First-principles data

Calculations on a neutral Be atom on In's site in clean InN(0001) with a 2×2 In-adatom reconstruction (surface cell area 1.30 nm²) with RPBE//r2SCAN+rVV10 (remark: r2SCAN+rVV10 missed its lab check; includes a rearrangement of the surface; its electronic state is in doubt; the polar slab has an unscreened field; the reference's carrier lies at the surface, so it depends on that one's depth) yield an energy of segregation from the 5th atomic layer into an adatom's place (negative when favoured) of 1.30 eV.

With rev-vdW-DF2//r2SCAN+rVV10, we obtain for a neutral Y atom on Al's site in bare AlN(0001) with a (2×2) Al adatom reconstruction (1.00 nm² surface cell) (remark: r2SCAN+rVV10 missed its lab check; includes a rearrangement of the surface) a segregation energy from the fifth atomic layer to an adatom's place (negative if favourable) of -0.51 eV, a segregation energy from the fifth atomic layer to the top atomic layer (a site that bears an adatom) (negative if favourable) of -1.29 eV, a segregation energy from the fifth atomic layer to the top atomic layer (a threefold site) (negative if favourable) of -2.83 eV and a segregation energy, L5 → L3, negative if favored of -0.10 eV.